1. Au$_{2}$Cu$_{8}$Si(100) (#12), 6.3 Å film: DFT (r2SCAN) surface energy σ 1.5 J/m2
2. MnPd$_{4}$(110) (#87), 4.3 Å film: hybrid DFT (HSE06) (remark: not the ground state; doubtful: it includes the strain energy of another functional's geometry) surface energy σ 1.6 J/m2
3. Hf3TaNb2C6 (C2/m), (010) surface, 9.6 Å film: BEEF-vdW (remark: doubtful: it includes the strain energy of another functional's geometry) surface energy σ 3.4 J/m2
4. Cd4HgTe5 (I-4m2), (100) surface, 4.6 Å film: DFT (PBEsol) surface energy σ 0.2 J/m2
5. hexagonal GeO$_{2}$(10$\bar{1}$1), 3.4 Å film: HISS (remark: doubtful: it includes the strain energy of another functional's geometry) surface energy σ 1.5 J/m2
6. Y$_{2}$Cu$_{6}$Al(11$\bar{2}$0) (#164), 10.7 Å film: DFT (r2SCAN) surface energy σ 1.5 J/m2
7. Ba$_{2}$AuCu(11$\bar{2}$0) (#160), 4.5 Å film: DFT-LDA surface energy σ 0.9 J/m2
8. Pb$_{6}$S$_{2}$SeTe$_{3}$(010) (#12), 6.6 Å film: PET-MAD-S 1.6 (machine-learned potential) surface energy σ 0.5 J/m2
9. AuCu3-type YbIn$_{3}$(111), 10.5 Å film: HISS (remark: doubtful: it includes the strain energy of another functional's geometry) surface energy σ 0.7 J/m2
10. RuIrO4 (Cmmm), (010) surface, 9.5 Å film: SevenNet-l3i5 (machine-learned potential) surface energy σ 1.1 J/m2
11. Sn$_{4}$BiTe$_{5}$(110) (#87), 21.1 Å film: optB86b-vdW (remark: doubtful: it includes the strain energy of another functional's geometry) surface energy σ 0.4 J/m2
12. SrCuAsF (P4/nmm), (100) surface, 10.2 Å film: DFT (PBEsol) surface energy σ 0.7 J/m2